Calculated properties

an O vacancy with added H near the interface of Al2O3 on As-terminated GaAs(001), 1.8 Å into the amorphous Al2O3 from interface 1, the upper As-terminated (001) face of GaAs against Al2O3
functional: HSE06 hybrid DFT
remark: one site in one model; its depth differs with its charge
total spin moment in charge state 0: 1 μB
d_min of the H atom (bond to Al, q = 0): 1.833 Å
net atomic charge on the H atom from IAO population analysis, charge state 0: -0.23 e
maximum Hirshfeld spin moment on a single atom (Al), charge state 0: 0.27 μB

Rh(acac)3* → Rh(acac)2* + acac* step on rhodium (111) bearing 1.3 adsorbed acetylacetonate per nm², 1.57 nm² cell, acac: acetylacetonate
functional: harmonic transition-state theory on optB88-vdW//rev-vdW-DF2
remark: the same calculation in rev-vdW-DF2 missed its lab check on clean surfaces' barriers; DFT didn't follow the whole path; may be too fast, as any rise to the separated fragments isn't counted; further bonds break past the saddle
lg(k_fwd/s⁻¹) at 200 °C: -5.4
lg(k_fwd/s⁻¹) at 300 °C: -1.9
lg(k_fwd/s⁻¹) at 400 °C: 0.5